First-principles data

Crystal & Symmetry & System & Functional & Mean outward NN displacement Δr around the defect [angstrom] & Maximum host-atom displacement [angstrom] \\
\hline
Sn₂Hf₃Se₅Te₅ & #1 & neutral selenium vacancy (VSe) (site 5 of 5), cell size N_atoms = 30 & r2SCAN+D3(BJ) & 0.358 & 0.451 \\